{"formula": "Ca4LaO(BO3)3", "sg": "Cm", "case": "interstitial H", "xc": "r2SCAN with HSE06 band edges", "transition level above valence band (+1/-1) [eV]": 3.46, "transition level below conduction band (+1/-1) [eV]": 2.60}
{"formula": "Ba4Hf3O10", "sg": "I4/mmm", "case": "Er on Ba's site, site 4e at 0 0 0.3, in the growth that favours it most", "xc": "r2SCAN with HSE06 band edges", "formation energy with Fermi level in mid gap [eV]": 0.39}
{"formula": "In3PO4", "sg": "P6_3", "xc": "r2SCAN with HSE06 band edges", "p type limit above valence band [eV]": 0.14}
{"formula": "MnFeGe", "sg": "P-3m1", "case": "(0001) surface, ending in Mn over Ge", "xc": "r2SCAN", "work function [eV]": 2.90}
{"formula": "C32H22F10N2O6", "sg": "P-1", "case": "vacant F site, site multiplicity 2, Wyckoff letter i, coordinates 0.4, 0.01, 0.69", "xc": "r2SCAN+rVV10 with HSE06 band edges", "transition level above valence band (+1/0) [eV]": 0.85, "transition level below conduction band (+1/0) [eV]": 2.68, "transition level above valence band (0/-1) [eV]": 2.01, "transition level below conduction band (0/-1) [eV]": 1.53}
{"formula": "RbNaTiO3", "sg": "C2/c", "case": "(10-1) surface, ending in O over RbNaTiO", "xc": "r2SCAN", "filled surface states above valence top [eV]": 0.39, "tensile surface stress averaged over directions [N/m]": 1.0}
{"formula": "NiNb2P", "sg": "P2_1/m", "case": "(10-1) slab, outermost layer P, subsurface Nb", "xc": "r2SCAN", "surface energy [J/m²]": 2.70}
{"formula": "zinc phosphorus triselenide (Zn2P2Se6)", "sg": "R-3", "case": "(10-14) slab, outermost layer Se (out of ZnSe2), subsurface ZnSe (out of ZnSe2) and P, from the bulk band edges", "xc": "r2SCAN+rVV10", "electron affinity [eV]": 4.17}